At the r2SCAN+rVV10 level, a Janus MoSSe homobilayer with atomic sequence S-Mo-Se-Se-Mo-S and stacking sequence AbA BcB from bottom to top (under a vertical pressure of 2 GPa, sites lettered from the bottom, anions in capitals) (remark: not checked against measurements) shows an absolute Γ-point VBM position (referenced to the vacuum above) of -5.973 eV, a VBM weight on layer 1 from the bottom of 44 %, a VBM weight on layer 2 from the bottom of 56 %, a conduction band edge at K with respect to the vacuum level above the slab of -4.647 eV, a wavefunction weight on layer 1 from the bottom at the conduction band edge E_c of 100 % and a wavefunction weight on layer 2 from the bottom at the conduction band edge E_c of 0.00 %. According to r2SCAN+rVV10, Sn-doped antipolar orthorhombic Pbca Hf₀.₅Zr₀.₅O₂ with 6.25% of the cation sites occupied by Sn (clamped to the polar phase's (001) plane at 0% biaxial strain, in its own lowest orientation, one quasi-random Hf15Zr15Sn2O64 cell) has an effective coordination number (ECN) of O of 3.5 and a mean bond distance of O to its bonded neighbours of 2.138 Å. At the RPBE//rev-vdW-DF2 level, the decomposition of surface-bound H₂O to surface-bound OH and H on Mo(321) with 3.6 coadsorbed N(CH₃)₂ per nm² (1.11 nm² cell) (remark: any barrier to entering the layer is left out) shows an apparent activation barrier, referenced to the gas-phase reactant of 0.53 eV. According to r²SCAN, Pd at the Σ5 (310)[001] symmetric tilt grain boundary in fcc Ir (substituting for Ir 0.6 Å from the boundary plane, one solute atom per 0.94 nm²) (remark: this method missed its lab check) has a dopant or impurity segregation energy, bulk Ir substitutional site as zero (negative if trapped) of -0.10 eV. According to harmonic transition-state theory on optB88-vdW//rev-vdW-DF2, the reaction TiCpCl3* + SiI3* → TiCpCl2* + SiClI3* on Si-terminated C49-TiSi2(021) (axes a < c < b) (remark: the same calculation in rev-vdW-DF2 missed its lab check on barriers; the surface itself rearranges; only an estimate, as no saddle converged; further bonds break past the saddle) has a log₁₀(k_−1/s⁻¹), reverse step, per site with θ = 1 for each reacting adsorbate, T = 300 °C of 5.0. At the DD-PBE0 + transition-state theory with r2SCAN prefactors level, missing oxygen atom in amorphous Ga-Zn oxide with an Ga-to-Zn atomic ratio of 1:5 (150-atom sample no. 6) (remark: a learned potential made the glass; not checked against measurements; corrected for the glass's own relaxation) shows an activation energy of diffusion for the defect in the +2 charge state, 100–400 °C of 1.69 eV and a log10 of the diffusion pre-exponential factor D_0 in cm²/s, charge state +2, 100 to 400 °C of 0.9. At the rev-vdW-DF2//r2SCAN+rVV10 level, the reaction In(OH)3* → In vacancy + In(OH)3(g) at a top In atom (originally bonded to 3 O and 3 F) on fluorinated In₂O₃(111) surface of the bixbyite phase at a F coverage of 3.4 nm⁻² (1.78 nm² cell) (remark: not checked against measurements) shows an energy cost of releasing the etch product from the surface into the gas phase of 5.82 eV. According to r²SCAN, Co on La's site in hexagonal La2O3 (P-3m1) (net spin 3 μB at charge -1 and 2 μB at charge -2, in a metastable form at charge -1) (remark: it has rearranged away from the named sites; this method missed its lab check) has a (-/2-) thermodynamic transition level above the valence band edge of 2.68 eV and a (-/2-) thermodynamic transition level below the conduction band edge of 1.55 eV. At the r²SCAN level, Cl trapped at a vacancy of N in TaN (P-6m2) (Cl next to 6 Ta and 8 N) shows a q_Bader(Cl) of -1.01 e and a V_Bader(Cl) of 13.0 Å3. At the RPBE//rev-vdW-DF2 level, the reaction Pt(MeCp)(CH3)3* → Pt(MeCp)(CH3)2* + CH3* on Pt(111) (remark: this method puts whole depositions too far uphill; an adsorbate's ring lies on the surface, and has nearly left its metal) shows an energy of reaction with all species adsorbed separately of -1.30 eV. At the r²SCAN level, a Zn atom (bonded to 4 O; 2.49 Å from the defect) at interstitial H (charge -1; as a hydroxyl; nearest metals Zn at 2.5 Å, Zn at 2.6 Å, In at 2.7 Å, In at 2.8 Å and In at 3.1 Å) in a-In–Ga–Zn–O with cation ratio In:Ga:Zn = 1:3:6 (remark: not checked against measurements; a learned potential made the glass; metals trap two of the electrons, and in HSE06 such forms are almost never as stable as charge +1; without the cell's charged background, about 0.2 eV higher per unit of positive charge; with the core hole its sign may differ) shows an initial-state Zn 1s core-level binding energy shift relative to the Zn average in the defect-free film of 0.18 eV and an initial-state Zn 1s core-level binding energy shift relative to the same atom in the defect-free structure of -0.16 eV. According to r2SCAN+rVV10, ZrO₂, polar orthorhombic Pca21 structure, O sublattice 3.12% vacant with no charge compensation (clamped to the polar phase's (111) plane at +2% biaxial strain, in its own lowest orientation, Zr32O62 cell) has an effective coordination number (ECN) of Zr of 6.4, a mean bond distance of Zr to its bonded neighbours of 2.152 Å, an effective coordination number (ECN) of O of 3.4 and a mean bond distance of O to its bonded neighbours of 2.152 Å. According to HSE06, Cl on O's site in amorphous In-Zn oxide (In:Zn = 1:5) (at an O site originally bonded to Zn at 1.94 Å, Zn at 1.94 Å, Zn at 2.03 Å, Zn at 2.14 Å) (remark: a learned potential made the glass; not checked against measurements; one site in one model; includes a lasting rearrangement of the glass) has an incorporation energy of ½Cl₂ into the O vacancy (initial charge +2, final charge +1, Fermi energy at the CBM, negative if exothermic) of -1.85 eV. According to PBEsol (partly with r2SCAN force constants) + T-matrix and Boltzmann transport, a Ti dopant on a Ga site (Ti_Ga) in gallium monoarsenide (charge -1, 2 unpaired electrons, no free-carrier scattering, 1e20 defects/cm³) (remark: the same calculation in r2SCAN missed its lab check on dopants that give free carriers; leaves out scattering by the defect's spin or reorientation; from a small supercell, whose images affect the defect strongly; the force constants are rough; sensitive to a small gap between the defect's levels) has a mean phonon-defect scattering rate τ⁻¹ at 0.5 THz from the mass perturbation V_M alone of 0.0013 ns⁻¹, a mean phonon-defect scattering rate τ⁻¹ at 1 THz from the mass perturbation V_M alone of 0.026 ns⁻¹, a mean phonon-defect scattering rate τ⁻¹ at 1.5 THz from the mass perturbation V_M alone of 0.23 ns⁻¹, a mean phonon-defect scattering rate τ⁻¹ at 2 THz from the mass perturbation V_M alone of 1.7 ns⁻¹, a mean phonon-defect scattering rate τ⁻¹ at 3 THz from the mass perturbation V_M alone of 6.5 ns⁻¹ and a mean phonon-defect scattering rate τ⁻¹ at 4 THz from the mass perturbation V_M alone of 0.92 ns⁻¹. According to rev-vdW-DF2, the transition state for diffusion of O into the Ni-terminated δ-Ni2Si(100) surface (axes b < a < c, 1.9 O atoms/nm², between its most stable site on the surface and that up to 2.15 Å deep) has a lower frequency of the two O modes orthogonal to the reaction coordinate in a rigid host of 289 cm⁻¹ and a ν_⊥(O) (higher of two modes perpendicular to the path, fixed host) of 402 cm⁻¹. At the r²SCAN level, vacancy-mediated Zr diffusion in niobium nitride Nb₄N₃ (I4/mmm, #139) (on Nb's site, paired with a vacancy of Nb) (remark: this method missed its lab check) shows an activation energy for diffusion with a frozen-in vacancy concentration of 4.02 eV. According to r2SCAN+rVV10, the polar Pca2₁ phase of Hf₀.₅Zr₀.₅O₂ with 6.25 cat.% Tb and compensating vacancies on 1.56% of O sites (stress-free, one quasi-random Hf15Zr15Tb2O63 cell, single domain, axis 1 the long one and 3 along the polarization as counted from fluorite) (remark: not checked against measurements) has an elastic constant C11 of 373 GPa, an elastic constant C22 of 382 GPa, an elastic constant C33 of 375 GPa, an elastic constant C23 of 125 GPa, an elastic constant C13 of 116 GPa and an elastic constant C12 of 149 GPa. According to PBEsol ΔSCF on r2SCAN+rVV10 geometries, a C atom (in C2H5Ga; bonded to 3 H and C) of the adsorbed product of the step O-H* + O-GaEt2* → (O)2GaEt* + C2H6 (earlier: GaEt3 binds at O-H and loses Et as C2H6) on hydroxylated rutile SnO₂(110) with 4.7 terminal and 4.7 bridging OH per nm² (coverage 0.78 per nm²) (remark: its lab check passed, but had no case like this; the product may have lower forms) has a BE(C 1s) relative to E_vac of the surface prior to adsorption (single-line experimental calibration) of 289.56 eV. According to r2SCAN ΔSCF on r2SCAN+rVV10 geometries, a Cl atom (bonded to Al of the surface) of reacted ZrCl4 (split into Cl3Zr (on Al and O) and Cl (on Al)) on bare amorphous Al2O3 (coverage 0.90 per nm²) (remark: its lab check passed, but had no case like this; one small patch, and a learned potential made the glass; other products may be lower) has a BE(Cl 2p3/2) relative to E_vac of the surface prior to adsorption (single-line experimental calibration) of 204.24 eV. According to r2SCAN ΔSCF on HSE06 geometries, a Hf atom (bonded to 5 O at 2.01 to 2.28 Å and 1 Hf at 3.26 Å; 2.1 Å from the defect's centre; 2.5 Å into the amorphous HfO2 from the interface) at an O vacancy (charge 0; 1.1 Å into the amorphous HfO2 from the interface) in a stack of a-HfO₂/a-InGa₃Zn₂O₈ stack (remark: atoms' shifts narrowly missed their lab check; one small model of the interface; the frozen core made Hf's shifts 21% too large in test molecules) has a ΔE_B(Hf 4f) referenced to the average line position inside the a-HfO₂ layer without the defect of -0.72 eV. According to LAK on r2SCAN geometries, a Ga atom (neighbours O at 1.86, 1.88, 1.94 and 2.30 Å; nearest metal Ga at 2.97 Å; 1.69 Å from the defect) with the most spin in its sphere at an O vacancy with one H 2.7 Å away (charge 0; as H on metal; the missing O was bonded to 1 In, 1 Ga and 2 Zn; the metals nearest to the vacant site are Ga at 1.7 Å, In at 2.0 Å, Zn at 2.8 Å, Zn at 3.0 Å and Zn at 3.0 Å) in a-In–Ga–Zn–O with cation ratio In:Ga:Zn = 3:1:2 (remark: a learned potential made the glass; it may ionize in a larger cell; this form is never the stable one in HSE06) has a s-orbital spin population in the atom's PAW sphere of 0.098 electrons, a spin-up minus spin-down p occupancy of the atom's PAW sphere of 0.100 electrons and a d-projected spin population within the atomic PAW sphere of 0.007 electrons. At the rev-vdW-DF2 with HSE06 band edges level, Si on Ga's site in luzonite Ga3AlAs4 (P-43m) (an ordered alloy, with the pure elements as reservoirs) (remark: not checked against measurements) shows a midgap formation energy of 0.88 eV and a most stable charge state with the Fermi level at midgap of 1 e. At the binary-encounter-Bethe (BEB) theory on G0W0 levels//ωB97X-D3(BJ) level, gaseous Sb2 (name: diantimony) (remark: not checked against measurements) shows a total cross section for ionization by electron impact at 10 eV of 1.23 Å², a total cross section for ionization by electron impact at 12 eV of 3.11 Å², a total cross section for ionization by electron impact at 15 eV of 5.39 Å², a total cross section for ionization by electron impact at 20 eV of 8.13 Å², a total cross section for ionization by electron impact at 30 eV of 10.7 Å² and a total cross section for ionization by electron impact at 50 eV of 11.3 Å². At the r2SCAN+rVV10 level, the band of the C-C stretch of CH bonded to two C (mixed with the bend of CH bonded to two C and Co; the 4th highest in wavenumber of 4 such; one mode per cell) at the reacting site after the step aniline → NHPh* + H* (aniline dissociates at a bond to H) on clean (0001) surface of cobalt (0.8 nm² cell) (remark: the product may have lower forms) shows a mean internuclear distance r of the bonds taking part in the stretch of 1.433 Å, a Cartesian force constant of the bonded pair projected onto the bond axis of 26.0 eV/Å² and a share of the assigned vibration in the band of 44 %.